Calculated properties

formula & symmetry & method & formation energy [eV/atom] & expt. \\
\hline
Ga$_2$S$_3$ & Cmc2$_1$ & HSEsol & -0.79 & Ga2S3 (Cc): formation enthalpy -122.8 kcal/mol, or -1.065 eV/atom (298 K) \\
Sr7BeTa32O88 & P3 & DFT-r2SCAN & -3.19 & - \\
Na$_2$MoTe$_4$O$_{12}$ & C2/c & DFT-r2SCAN & -1.50 & - \\
Th4TiN5 & Pmmn & DFT-r2SCAN & -1.70 & - \\
YMnBi$_2$ & P6$_3$/mmc & DFT-r2SCAN & -0.52 & - \\
Rb$_2$LiAgTeS & P2/m & HSE06+D3 & -1.03 & - \\
CsPd2Ti4Te8 & R-3m & r2SCAN+rVV10 & -0.79 & - \\
ScTiN2 & P4/nmm & DFT-r2SCAN & -2.04 & - \\
NaIrSn2 & Cmcm & rev-vdW-DF2 & -0.25 & - \\
Sc$_{10}$C$_3$O$_8$ & P$\bar{1}$ & DFT-r2SCAN & -2.76 & - \\
MnRuGa$_2$ & Fm$\bar{3}$m & DFT-r2SCAN & -0.28 & - \\
Sn$_3$N$_4$ & I$\bar{4}$3d & DFT-HSE06 & 0.36 & - \\